Calculated properties

PBEsol on rescaled r²SCAN geometries gives one P atom captured by the Co monovacancy in cubic CoAl [Pm-3m] (P with 8 Al and 6 Co neighbors, including Co vacancy formation, chemical potentials from gaseous P2 for P and the pure element for Co) (remark: not checked against measurements; run without spin, though r2SCAN would give the crystal moments) an E_sol (no ZPE) of 1.21 eV and a dissolution energy with r2SCAN zero-point correction of 1.23 eV.